Calculated properties

According to r2SCAN meta-GGA, a substitutional boron impurity at the indium site (BIn) in cubic In₂O₃ (on the 24d site with 6 O neighbours at a mean 2.19 Å) has a Bader charge on B for defect charge state q = +4 of 2.40 e, a Bader charge on B for defect charge state q = +3 of 2.42 e, a Bader charge on B for defect charge state q = +2 of 2.41 e and a Bader charge on B for defect charge state q = 0 of 2.41 e.
According to HSE06 ΔSCF on r2SCAN geometries, an O atom (neighbours Ga at 1.82 Å (which has 4 O), Zn at 1.92 Å (4 O), Zn at 1.94 Å (3 O); 3.19 Å from the defect) at interstitial H (charge -1; as H on metal; nearest metals Zn at 1.6 Å, In at 2.1 Å, Zn at 2.6 Å, Zn at 2.7 Å and Zn at 3.1 Å) in a-In–Ga–Zn–O with cation ratio In:Ga:Zn = 3:1:2 (remark: not checked against measurements; a learned potential made the glass; usually not the lowest form at this charge; without the cell's charged background, about 0.2 eV higher per unit of positive charge) has an O 1s binding energy relative to the average for oxygen in the defect-free film of 0.03 eV.
According to transition-state theory on r2SCAN+rVV10, the reaction Si-O + HF → Si-F + H-O of one molecule with one Si-O bond in BPSG dielectric containing three boron and two phosphorus atoms per 14 silicon atoms (represented by Si₂₈B₆P₄O₇₅) (at one 1.63 Å bond picked for a low transition state, with the attacked Si bonded to 4 O, and the leaving O to 2 Si at an angle of 126° to the bond) (remark: not checked against measurements; the glass is a bond-switching model; the highest of 2 saddles; no tunnelling or back reaction) has a log10 of the frequency factor in s⁻¹ at 25 °C, zero-point term included of 13.6, a log10(k/s⁻¹) at 400 °C, with the molecule already next to the bond of 6.8, a log₁₀ k_eff (effective rate per bond in s⁻¹, equilibrium with 1 bar gas, 400 °C) of 1.9, a log10 of the frequency factor in s⁻¹ at 400 °C, zero-point term included of 12.8, a log10(k/s⁻¹) at 900 °C, with the molecule already next to the bond of 9.1 and a log₁₀ k_eff (effective rate per bond in s⁻¹, equilibrium with 1 bar gas, 900 °C) of 3.5.
At the r2SCAN+rVV10 level, HfCl4 adsorbed on clean Ru(10-10) (0.92 nm² cell) (remark: r2SCAN+rVV10's magnetism here may be an artefact) shows a minimum Hf(molecule)–Ru(surface) distance of 2.56 Å, a minimum Cl(molecule)–Ru(surface) distance of 2.43 Å, a maximum Hf-Cl bond elongation upon adsorption of 9 % and a net Bader charge of the adsorbed molecule of -0.34 e.